First-principles data

BeBaPH (P3m1, no. 156), substitutional copper on the beryllium site, on 1 of 9 sublattice sites / TM / theoretical widest gap near the Fermi level 1.220 eV / theoretical gap between filled and empty levels 0.000 eV
Mg15YC16N32 (R-3m, no. 166) / HSE / theoretical widest gap near the Fermi level 4.669 eV / theoretical gap between filled and empty levels 0.000 eV